When Ge1 Na2 O4 Zn1 (Pc) is calculated with GLLB-SC, the computed GLLB-SC band gap is 5.74 eV. We ran GLLB-SC on Hg3ZrS2Cl6 (P21/c) and found that its computed GLLB-SC band gap is 4.71 eV.